LaPd5Ge2 [Immm, No. 71] by r2SCAN meta-GGA => interband contribution to ε_2 at 0.5 eV 67, interband contribution to ε_2 at 0.75 eV 48, interband contribution to ε_2 at 1 eV 37, interband contribution to ε_2 at 1.25 eV 31, interband contribution to ε_2 at 1.5 eV 24, interband contribution to ε_2 at 2 eV 19
ZrIrCu2 [I4/mmm, No. 139] by r2SCAN meta-GGA => interband contribution to ε_2 at 3 eV 33, interband contribution to ε_2 at 5 eV 9.7
CaYCo2Si4 [Amm2, No. 38] by r2SCAN meta-GGA => interband contribution to ε_2 at 0.5 eV 44, interband contribution to ε_2 at 0.75 eV 32, interband contribution to ε_2 at 1 eV 24, interband contribution to ε_2 at 1.25 eV 18, interband contribution to ε_2 at 1.5 eV 14, interband contribution to ε_2 at 2 eV 11
CaRhCuGe2 [I-4m2, No. 119] by r2SCAN meta-GGA => interband contribution to ε_2 at 3 eV 10, interband contribution to ε_2 at 5 eV 6.6